Calculated properties

When interstitial F in zinc-blende AlAs (F-43m) (charge -1) is calculated with DFT-PBEsol, the minimum principal value of the onsite force-constant tensor Φii of the fluorine atom is 3.0 eV/Å², the on-site force constant of F along the intermediate principal axis is 5.0 eV/Å² and the on-site spring constant k_max of fluorine in the direction of greatest stiffness is 5.5 eV/Å².